crystal	symmetry	theory	result	measured
orthorhombic ZrFeF6	Immm, No. 71	r2SCAN+U	density ρ 3.20 g/cm3; formation energy with respect to competing phases 22 meV per atom	-
trigonal CoTlIO6	P312, No. 149	r2SCAN+U	density ρ 7.29 g/cm3; formation energy with respect to competing phases -5 meV per atom; DOS(E_F) 0.07 per eV per atom	-
tetragonal BeEu3ON2	P4/mmm, No. 123	r2SCAN meta-GGA	density ρ 7.63 g/cm3; crystal binding energy relative to isolated atoms 4.91 eV per atom; DOS(E_F) 0.37 per eV per atom	-
GaCr3S6	Imm2	r2SCAN meta-GGA	density ρ 3.74 g/cm3; formation energy with respect to competing phases -8 meV per atom; crystal binding energy relative to isolated atoms 4.11 eV per atom	-
trigonal Mn2CaAs2	P-3m1, No. 164	r2SCAN+rVV10	density ρ 4.69 g/cm3; formation energy with respect to competing phases -162 meV per atom; crystal binding energy relative to isolated atoms 3.96 eV per atom	-
triclinic S2O2Cl5	P1, No. 1	r2SCAN+D4	density ρ 1.99 g/cm3; formation energy with respect to competing phases 129 meV per atom	-
cubic RhRbCs2F6	Fm-3m, No. 225	r2SCAN meta-GGA	density ρ 4.77 g/cm3; formation energy with respect to competing phases -28 meV per atom; crystal binding energy relative to isolated atoms 3.92 eV per atom	-
triclinic C5H5NBrCl	P-1, No. 2	r2SCAN+D4	density ρ 1.95 g/cm3; formation energy with respect to competing phases 238 meV per atom	-
cubic BiBa3Br3	Pm-3m, No. 221	r2SCAN+rVV10	density ρ 4.58 g/cm3; formation energy with respect to competing phases 89 meV per atom; crystal binding energy relative to isolated atoms 3.96 eV per atom	-
rhombohedral NiYLi4Si2	R-3m, No. 166	DFT (PBE)	density ρ 2.97 g/cm3; formation energy with respect to competing phases 104 meV per atom; crystal binding energy relative to isolated atoms 3.42 eV per atom; DOS(E_F) 0.42 per eV per atom	-
trigonal CdAs2O6	P-31m, No. 162	r2SCAN+rVV10	density ρ 6.03 g/cm3; formation energy with respect to competing phases -79 meV per atom; crystal binding energy relative to isolated atoms 4.20 eV per atom	-
Mn2Nb2O9	C2/m	r2SCAN+U	density ρ 5.22 g/cm3; formation energy with respect to competing phases 51 meV per atom	-
K2SnTe5	I4/mcm	r2SCAN meta-GGA	density ρ 4.84 g/cm3; formation energy with respect to competing phases -16 meV per atom; crystal binding energy relative to isolated atoms 2.69 eV per atom	density 5.02 g/cm³ (tetragonal, X-ray density)
demicheleite-(Br) (BiSBr)	Pnma	r2SCAN+D4	density ρ 6.40 g/cm3; formation energy with respect to competing phases -35 meV per atom	density 6.83 g/cm³ (298 K, X-ray)
tetragonal Be2Co4LiB	I4/mmm, No. 139	r2SCAN meta-GGA	density ρ 6.31 g/cm3; crystal binding energy relative to isolated atoms 4.26 eV per atom; DOS(E_F) 0.39 per eV per atom	-
orthorhombic InNaCs2Sb2	Ibam, No. 72	DFT (PBE)	density ρ 4.40 g/cm3; formation energy with respect to competing phases -79 meV per atom; crystal binding energy relative to isolated atoms 2.19 eV per atom	-